Calculated properties

compound	space group	system	theory	surface energy [J/m²]
sodium iron double molybdate	C2/c	(100) facet, O-terminated, with MoO and O beneath	r²SCAN+U	0.6